First-principles data

SrPd(SeO3)2 in C2/c, #15, 300 K by r2SCAN → phononic part of the thermal conductivity for heat flow along the crystallographic a axis 1.8 W/mK, κ_L along b 3.3 W/mK, lattice part of the thermal conductivity along c 2.4 W/mK
BaAg2GeSe2S2 in C2, #5 by r2SCAN and r2SCAN+rVV10 (remark: signs depend on the cell's orientation) → Pockels tensor component r41 0.52 pm/V, Pockels tensor component r52 0.05 pm/V
potassium beryllium phosphate in Pna2_1, #33, conduction electrons by r2SCAN + SOC → S (300 K, doping 1e+18 cm⁻³) -418 μV/K, S (300 K, doping 1e+19 cm⁻³) -227 μV/K, S (300 K, doping 1e+20 cm⁻³) -74 μV/K
Ag2HgSnSe3S in Cm, #8 by r2SCAN+rVV10 → atomic volume 27 A^3/atom